Calculated properties

With r²SCAN+rVV10, we obtain for Fe at the Mo position (Fe_Mo) in ε-MoO₃ (1 out of 8) an a of 3.962 Å, a cell length b of 3.677 Å, a cell length c of 7.104 Å, a mean dopant–neighbour distance over the 4 closest atoms of 1.934 Å and a relative change in volume per atom of 2.314 %.

Calculations on SrMn₂Ge₂ (#69) with r²SCAN yield an a of 6.131 Å, a cell length b of 6.134 Å, a cell length c of 11.13 Å, a theoretical density of 5.441 g/cc, an average nearest-neighbor distance ⟨dNN⟩ of 2.733 Å and an avg. distance from Ge to its 4 NNs of 2.575 Å.

With r²SCAN, we obtain for In at the Ga position (In_Ga) (site 1 of 4) in Ga₂AlNP₂ (#8) (1 out of 12) an a of 12.36 Å, a cell length b of 3.643 Å, a cell length c of 10.31 Å, a mean dopant–neighbour distance over the 4 closest atoms of 2.461 Å and a relative change in volume per atom of 1.496 %.

Calculations on Al at the In position (Al_In) in Ba₂InSbSe₅ (#4) (16.7% Al-doped) with GGA-PBEsol yield an a of 4.261 Å, a cell length b of 12.99 Å, a cell length c of 9.671 Å, a mean dopant–neighbour distance over the 4 closest atoms of 2.430 Å and a relative change in volume per atom of -0.439 %.